formula	symmetry	case	method	remark	result
Ru(0001), with a quarter layer of O in hcp hollows (2×2)	-	surface Ru atom (bonded to O and 9 Ru, and to C and F of the adsorbate; 1.0 Å below the adsorbate-free surface's top heavy atom) beside reacted CF2 (split into CF (on Ru) and F (on Ru)), coverage 0.99 per nm²	RPBE ΔSCF on r2SCAN+rVV10 geometries	its lab check passed, but had no case like this; other products may be lower	EB(Ru 3d5/2) (EF = 0, calibrated to one experimental line) 280.29 eV; Ru 3d5/2 BE shift from the substrate signal 0.30 eV
bare amorphous InGaZnO4	-	N atom (bonded to 2 C and Zr, and to In of the surface) of intact adsorbed Zr(NMe2)4, coverage 0.86 per nm²	r2SCAN ΔSCF on r2SCAN+rVV10 geometries	its lab check passed, but had no case like this; one small patch, and a learned potential made the glass; partly dissociated, with a bond stretched by over 18%	N 1s BE (vs. E_vac of the adsorbate-free surface, one-point calibration to experiment) 403.82 eV
the reaction Mo((CH3)3CN)2* → Mo((CH3)3CN)* + (CH3)3CN* on Mo(321)	-	-	rev-vdW-DF2	this method missed its lab check	activation energy (Ea) relative to the adsorbed reactant state 0.65 eV
surface reaction MoO(OH)(ads) + H(ads) → MoO(ads) + H2O(ads) on Mo/N-terminated β-Mo2N(001)	-	-	harmonic transition-state theory on RPBE//rev-vdW-DF2	the program warned about an electronic state; the saddle is only one stage's, and another may be higher; DFT didn't follow the whole path	log10 of the forward rate constant in s⁻¹ at 200 °C, per site at unit coverages -11.2; log10 of the forward rate constant in s⁻¹ at 300 °C, per site at unit coverages -6.9; log10 of the forward rate constant in s⁻¹ at 400 °C, per site at unit coverages -3.9; log10 of the backward rate constant in site⁻¹ s⁻¹ at 300 °C and unit coverages 9.7
4H-silicon carbide	P63mc	Bi dopant on a Si site (Bi_Si), polytype 4H, h site of the Si sublattice, defect charge +1	HSE06	from a small supercell, whose images affect the defect strongly	Bi self-force constant along the softest principal axis 28.2 eV/Å²; intermediate principal on-site spring constant k_mid of bismuth 29.0 eV/Å²; maximum principal value of the onsite force-constant tensor Φii of the bismuth atom 29.0 eV/Å²
bare TiN (100) substrate	-	surface Ti atom (bonded to 5 N, and to N of the adsorbate; 0.1 Å below the adsorbate-free surface's top heavy atom) beside intact adsorbed SiMe3(NMe2), coverage 0.86 × 10¹⁴ cm⁻²	r2SCAN ΔSCF on r2SCAN+rVV10 geometries	its lab check passed, but had no case like this	Ti 2p3/2 BE shift from the substrate signal 0.17 eV; initial-state contribution to the substrate-referenced titanium 2p3/2 binding-energy shift 0.27 eV; relaxation contribution to the Ti 2p3/2 chemical shift with respect to the substrate peak -0.10 eV
wurtzite beryllia	-	As dopant on an O site (As_O), optimal growth conditions for doping, As at -0.3 eV and O at -5.85 eV on a chemical-potential scale where the pure elements are 0	r2SCAN with HSE06 band edges	not converged with the cell's size; an unsure finite-size correction; not checked against measurements	formation energy (charge +4, Fermi level at VBM) -3.47 eV; formation energy (charge +3, Fermi level at VBM) -1.82 eV
a-Si2N2O (NH2: 1.7 nm⁻², OH: 3.4 nm⁻², NH: 3.4 nm⁻²)	-	HfCl4 adsorbed on a full inhibitor layer of (dimethylamino)trimethylsilane (bound by SiMe3(NMe2) + H* → SiC3H9* + C2H7N; 2.5 per nm²), less one molecule per cell,, lateral cell area: 1.18 nm²	rev-vdW-DF2//r2SCAN+rVV10	not checked against measurements; one patch of a glass that a learned potential made; the slab has a lower form	energy change on adsorption of the intact molecule (negative if bound) -0.83 eV
In-Ga-Zn oxide (amorphous, 3:2:1 metal atomic ratio)	-	O atom (bonded to 3 In and 1 Zn at 2.02 to 2.34 Å), melt-quench model no. 1, without defects	r2SCAN with semicore states	such values missed their lab check; a learned potential made the glass	¹⁷O QCC (C_Q) 3.32 MHz
gas-phase reaction GeHMe3 → GeMe3 + H	-	-	ωB97M-V//PBE0-D3(BJ)	-	BDE_298 356.3 kJ mol⁻¹; Gibbs free energy change of the reaction at 298 K and 1 bar 320 kJ mol⁻¹; Gibbs free energy change of the reaction at 500 K and 1 bar 295 kJ mol⁻¹; Gibbs free energy change of the reaction at 700 K and 1 bar 270 kJ mol⁻¹
decomposition CHNH* → HCN* + H* over Si-terminated IrSi(011), indexed with b < a < c	-	-	r2SCAN+rVV10//rev-vdW-DF2	the same calculation in rev-vdW-DF2 missed its lab check	activation energy (Ea) relative to the adsorbed reactant state 1.74 eV
amorphous Ga-Zn-O with Ga:Zn = 1:2	-	Zn atom (bonded to 4 O; 3.13 Å from the defect) at an O vacancy (charge +2; the missing O was bonded to 2 Ga and 2 Zn; nearest metals Zn at 1.6 Å, Zn at 2.1 Å, Ga at 2.4 Å, Ga at 2.9 Å and Zn at 3.1 Å)	r2SCAN	such values missed their lab check; a learned potential made the glass; includes a lasting rearrangement of the glass	⁶⁷Zn C_Q -10.1 MHz; η (EFG) 0.43
hydrogenated amorphous silicon, with 10% H (modelled as H12Si108)	-	reaction Si-H + H2 → Si-H + H2 of one molecule with one Si-H bond, at one 1.49 Å bond picked for a low transition state, with the attacked Si bonded to 2 H and 2 Si, and the leaving H to 1 Si	rev-vdW-DF2 on r2SCAN+rVV10 geometries	barely checked against measurements; a learned potential made the glass; other bonds change too; probably about 0.2 eV too low, to judge by coupled cluster on molecules; the highest of 2 saddles; a higher saddle may lie on the way	energy barrier relative to the most stable pre-reaction complex at the bond 1.94 eV
near-interface Si dangling bond with three C back-bonds at nitrided SiO2 on polar-face 4H-SiC	-	0.7 Å into the 4H-SiC from interface 1, the Si face, (0001), of 4H-SiC against nitrided SiO2, total charge 0, reaction: Si• + HF → Si-F + H	r2SCAN + transition-state theory with a kT/h prefactor	one path at one site in one model; the reactants have a lower arrangement; not checked against measurements	log10 of the ZPE-corrected forward rate constant in s⁻¹ at 125 °C 3.3; log10 of the ZPE-corrected forward rate constant in s⁻¹ at 400 °C 7.5
the gas-phase reaction Zn(iPr)Cl → ZnHCl + propene	-	-	transition-state theory on ωB97M-V//PBE0-D3(BJ)	not checked against measurements	log10 of the HPL rate constant k∞ in s⁻¹ at 200 °C -10.8; log10 of the HPL rate constant k∞ in s⁻¹ at 300 °C -6.5; log10 of the HPL rate constant k∞ in s⁻¹ at 400 °C -3.5
isolated system of one neutral vanadium atom and one neutral copper atom	-	collision: head-on, energy: CM frame, electronic state: lowest found	scalar-relativistic CCSD(T)	not checked against measurements; less sure, as one determinant describes the pair poorly	classical turning point at 30 eV 1.184 Å
Cl substituting for Al at the metastable form of the Σ5 (310)[001] symmetric tilt grain boundary in θ-CuAl2	-	one solute atom per 0.91 nm²	RPBE	not checked against measurements; a lower structure may exist	change in Griffith work of interfacial separation per solute atom (Rice-Wang, negative if embrittling), solute at the energetically preferred site on either fracture surface -1.67 eV
Os2Al3	I4/mmm	(001) single crystal, in-plane transport perpendicular to [100], fully diffuse surface scattering (p = 0)	r2SCAN + a Boltzmann size-effect model	not checked against measurements; its bulk resistivity comes from a calculation that missed its lab check	resistivity of a 5 nm wide square wire at 295 K 22.1 μΩ·cm; resistivity of a 10 nm wide square wire at 295 K 16.2 μΩ·cm; resistivity of a 20 nm wide square wire at 295 K 13.0 μΩ·cm
the reaction Nb(CH3NCH2)* → Nb* + CH3NCH2* on Si-terminated NbSi2(10-12)	-	-	RPBE//rev-vdW-DF2	the surface itself rearranges	activation energy (Ea) relative to the adsorbed reactant state 1.71 eV
5-layer stack of WS2 in AbA BcB CbC BcB AbA stacking	-	stacking listed bottom to top, anions in uppercase	LDA	not checked against measurements; the LDA lacks long-range dispersion	interlayer adhesion energy per interface 12.39 meV/Å²
the gas-phase reaction ZrCp2F2 → ZrCp2F + F	-	-	a collision-limit estimate on ωB97M-V//PBE0-D3(BJ)	not checked against measurements	maximum possible log10 k∞ at 200 °C, k∞ in s⁻¹ -45.8; maximum possible log10 k∞ at 300 °C, k∞ in s⁻¹ -34.7; maximum possible log10 k∞ at 400 °C, k∞ in s⁻¹ -26.9
gaseous Ni(EtCp)2	-	-	ωB97M-V//PBE0-D3(BJ)	-	spin multiplicity of the lowest-energy spin state 3
the gas-phase dissociative electron attachment e⁻ + As(NMe2)3 → As(NMe2)2⁻ + NMe2	-	-	r2SCAN-D4//ωB97X-D3(BJ)	not checked against measurements	minimum energy thermochemically required for the reaction at 0 K 1.39 eV
Si-substituted GaAs (F-43m, 3.12% Si occupancy on the Ga site, 6.9×10²⁰ cm⁻³)	-	regularly spaced neutral dopants, constrained to the pristine r2SCAN cell, no SO coupling	HSE06 on r2SCAN geometries	this method missed its lab check	computed host band gap change from the same number of free electrons alone (jellium countercharge, no dopant atoms) -0.016 eV
stack of α-In2Se3 (fourfold side down), α-In2Se3 (fourfold side up) and α-In2Se3 (fourfold side down) (bottom to top) in AbBcA BcAaB AbBcA stacking	-	stacking listed bottom to top, anions in uppercase	r2SCAN+rVV10	not checked against measurements	atom-averaged electrostatic potential of layer 2 minus that of layer 1 (counting from the bottom) 5.5 mV; number of electrons transferred per unit area from layer 1 to layer 2 above it -0.01 ×10¹² cm⁻²; atom-averaged electrostatic potential of layer 3 minus that of layer 2 (counting from the bottom) -16.1 mV; number of electrons transferred per unit area from layer 2 to layer 3 above it 0.05 ×10¹² cm⁻²
In-Ga-Zn oxide (amorphous, 3:1:2 metal atomic ratio)	-	O atom (bonded to 2 In and 1 Zn at 2.01 to 2.14 Å), melt-quench model no. 7, without defects	r2SCAN with semicore states	such values missed their lab check; a learned potential made the glass; the sign means little, as η is near 1	¹⁷O QCC (C_Q) 3.16 MHz
scandium trialuminide	Pm-3m	rhodium displaced off-center from the scandium lattice site	r2SCAN	-	relaxation volume V_rel calculated with a supercell of 216 lattice sites -4.4 Å3; shortest defect–Al distance 2.48 Å; off-center displacement of the Rh defect atom 0.67 Å; Bader charge of the Rh defect atom -2.86 e
layered hexagonal (held flat) Al0.67Sc0.33N with Ti on 6.25% of the cation sites and compensating vacancies on 2.08% of the cation sites	-	stress-free, one quasi-random Al28Sc16Ti3N48 cell	LDA	not checked against measurements	a-axis length 3.423 Å; unit-cell parameter c 4.234 Å
the aqueous cleavage of the Si-Ge bond of SiH(GeH3)F-GeH3 (a cluster model of SiGe) by water	-	3 further explicit waters, in pure water, associative path	LC-ωPBE-D3(BJ)/SMD//B3LYP-D4	this method missed its lab check	Gibbs free energy of the reactant complex relative to the separated reactants at 25 °C 22.1 kJ mol⁻¹; Gibbs energy change from the separated reactants to the first intermediate (adduct) at 25 °C 66.3 kJ mol⁻¹; Gibbs energy of the Si–Ge cleavage transition state (TS2) at 25 °C measured from the reactants at infinite separation 88.6 kJ mol⁻¹; relative free energy of the bond-cleaved second intermediate bearing a new group on its center (25 °C, sum of isolated reactants set to zero) 84.2 kJ mol⁻¹; relative Gibbs energy of the post-reaction complex (25 °C, separated reactants as zero) -68.1 kJ mol⁻¹
plasma-free ALD of Rh metal on Rh(111) with [RhCl(PF3)2]2 and (CH3)2NNH2	-	doses: 10 Pa for 2 s then 100 Pa for 10 s, with 5 s purges	a mean-field microkinetic model on r2SCAN+rVV10//rev-vdW-DF2 (worse than guessing on published processes)	this model missed its lab check; the slab's lower magnetic state isn't used; self-limited growth; the cycles swing, perhaps falsely, and their mean is taken	net growth per cycle (GPC) of Rh at 200 °C 0.59 atoms/nm²
am-Al2O3 with a surface OH concentration of 7.2 per nm²	-	N atom (in C8H25MoN4; bonded to 2 C and Mo; accepting an H bond from O) of reacted Mo(NMe2)4 (turned into C8H25MoN4 (with H from the slab, on O)), coverage 0.90 × 10¹⁴ cm⁻²	HSE06 ΔSCF on r2SCAN+rVV10 geometries	not checked against measurements; one small patch, and a learned potential made the glass; the surface is metastable, as it has a lower form; other products may be lower	core-level N 1s binding-energy shift (relative to N bonded to 2 C and Mo in gaseous Mo(NMe2)4) 0.42 eV
SiO2/Si(111) interface	-	O atom (bonded to 2 Si at 1.62 Å with an angle of 148°; 2.5 Å from the defect's centre; 1.0 Å into the amorphous SiO2 from the interface) at interstitial H (charge +1; 0.7 Å into the Si from the interface) in a stack	HSE06	one small model of the interface	net charge on O from ground-state IAO population analysis -0.89 e